Computed values

With EAM (force field), we obtain for CoAl₂ [#164] (remark: doubtful: it relaxed to a cell whose proportions differ from the given one's by over 8%) a volume of 15 Å³/atom.
With DFT (PBEsol), we obtain for the (11-20) surface plane of AuCuSn₂ [#164] (film thickness 6.3 Å) a density of states within about 0.2 eV of the Fermi level of 0.610 states/eV per atom.
With PBE+SOC, we obtain for the (001) surface of rock-salt LaTe [Fm-3m] (9.7 Å film) a calculated band gap of 0.0 eV. Measurements on bulk LaTe (NaCl type, Fm-3m) find a band gap of 0 eV (a metal, no gap).
Calculations on Au₈Pd₄In₃Bi [#139] with DFT (PBEsol) yield a volume of 18 Å³/atom.
With DFT (r2SCAN), we obtain for the (010) surface plane of cobalt ditelluride (CoTe₂) [#58] (film thickness 9.3 Å) a work function of 4.9 eV.
Calculations on a freestanding sheet of SnPtSe₄ [#12] (2-layer stack) with rSCAN yield a calculated band gap of 0.7 eV.
Calculations on hafnium replacing titanium in ilmenite-type cobalt titanate (site fraction 1/8) with PW91 yield a net spin moment of the cell of 24 μB and a largest spin moment on one atom of 2.587 μB.
Calculations on the (010) surface plane of ordered NbAs₀.₅P₀.₅ [#44] (film thickness 8.5 Å) with DFT (PBEsol) yield a surface energy of 2.8 J/m2.